First-principles data

transition-state theory on optB88-vdW//r²SCAN+rVV10 predicts that the reaction C3H9Si* + H2 → C3H10Si + H* at a full inhibitor layer of hexamethyldisilazane (bound by SiMe3(NHSiMe3) + H* → SiC3H9* + SiC3H11N; 2.7 per nm²) on amorphous Al2O3 film surface with an areal OH density of 7.2/nm² (10 Pa gas pressure, 1.11 nm² cell) (remark: r2SCAN+rVV10 missed its lab check on layers' densities and losses; one patch of a glass that a learned potential made; the slab has a lower form; with estimated vibrations) has a log10(k/s⁻¹) from the adsorbed state at 250 °C of -11.9.

HSE06 on r²SCAN+rVV10 geometries gives polar orthorhombic (Pca21) ZrO2 with Ti on 6.25% of the cation sites (stress-free, one quasi-random Zr30Ti2O64 cell) (remark: not checked against measurements) a theoretical E_gap (counting any defect levels) of 4.69 eV.

LAK + defect scattering theory predicts that an Al-on-Mo antisite in Al8Mo3 (#12) (Mo site with multiplicity 2 and Wyckoff letter a, axes chosen so that β = 101°) (remark: not checked against measurements; only the initial slope, as a whole at.% may add far less; may not be converged with the cell's size) has an orientationally averaged specific residual resistivity (dilute limit) of 21900 μΩ cm per at.%.

r²SCAN+rVV10//rev-vdW-DF2 predicts that the reaction Ni(CH3C(O)CC(CH3)O)(acac)* → Ni(acac)* + CH3C(O)CC(CH3)O* on Al/Ni-terminated NiAl(110) (acac: acetylacetonate) (remark: this method puts whole depositions too far uphill) has a reaction energy at infinite separation of the adsorbed species of 0.07 eV.

HSE06 gives the complex formed by a C vacancy and a Si-on-C antisite in 4H-silicon carbide (#186) (4H polytype, charge +1, spin 1/2, on the quasi-cubic site of C and the quasi-cubic site of C, about C1 symmetry, nucleus: Si with 3 C at 1.84 to 1.88 Å, with the most spin) an atomic spin population (Voronoi partitioning) of 0.217 electrons, a local s-channel spin population (PAW-sphere projection) of 0.015 electrons, an atomic p spin population ρp (PAW sphere) of 0.070 electrons and an atomic d spin population ρd (PAW sphere) of 0.006 electrons.

r²SCAN+rVV10 gives a single Co adatom on Cu(100) (unreacted with the surface) (remark: this method missed its lab check) an atomic binding energy to the surface, referenced to the atom in vacuum (positive if bound) of 3.41 eV.

HISS predicts that a-In-Zn-O (In:Zn = 1:1) containing an O_i defect (at a site where it rests at charge 0 as a peroxide ion, with O bonded to In at 2.19 Å, In at 2.23 Å, In at 2.30 Å, and O bonded to Zn at 1.99 Å, In at 2.27 Å, Fermi level at the conduction band minimum, against ½O2) (remark: a learned potential made the glass; not checked against measurements, and a related check on crystals missed; one site in one model) has a defect formation energy, q = 0 of 0.86 eV.

ωB97M-V/SMD//B3LYP-D4 gives the breaking of the Ge-O bond in a cluster model of SiGe, GeH2(SiH3)-OH, by HF with H3O⁺ participation in the aqueous phase (associative reaction path, 1 M etchant as a preformed complex, 3 added explicit waters) (remark: this method missed its lab check; rough, as its top isn't a saddle) a Δ‡G at 25 °C (greatest increase from the reactants or any preceding local minimum) of 26.0 kJ/mol and a log10 of the Eyring rate constant per bond (s⁻¹) at 25 °C and 1 M preassociated etchant of 8.2.

r²SCAN predicts that a Zn atom (bonded to 4 O; 3.53 Å from the defect) at an O vacancy holding one H (charge +1; as H on metal; the missing O was bonded to 4 Zn; nearest metals Zn at 1.8 Å, Zn at 2.0 Å, Zn at 2.5 Å, Zn at 3.0 Å and Ga at 3.0 Å) in non-crystalline Ga-Zn oxide of metal composition Ga:Zn = 1:2 (remark: not checked against measurements; a learned potential made the glass; without the cell's charged background, about 0.2 eV higher per unit of positive charge; with the core hole its sign may differ) has an initial-state chemical shift of the Zn 1s binding energy from its mean in the defect-free film of 0.09 eV and an initial-state Zn 1s core-level binding energy shift relative to the same atom in the defect-free structure of -0.05 eV.

rev-vdW-DF2 predicts that the reaction Rh(CH2CHCH)* → Rh* + CH2CHCH* on Si-terminated MnP-type RhSi(011) (axes b < a < c) (remark: this method missed its lab check; DFT didn't follow the whole path) has an activation energy (Ea) relative to the adsorbed reactant state of 0.44 eV.

ωB97X-D3(BJ) predicts that gaseous TaHCl3⁻ (triplet, anion of: trichlorohydridotantalum) has a ZPE of 0.223 eV, a lowest harmonic frequency of 51 cm⁻¹ and a highest vibrational frequency in the harmonic approximation of 1767 cm⁻¹.

RPBE//rev-vdW-DF2 predicts that the formation of iPr-amd* and SiH3* from SiH3N(C(CH3)(NCH(CH3)2))(CH(CH3)2)* on the NiSi2(111) surface terminated by Si atoms (iPr-amd: N,N'-diisopropylacetamidinate) (remark: not checked against measurements) has a reaction energy at infinite separation of the adsorbed species of -0.80 eV.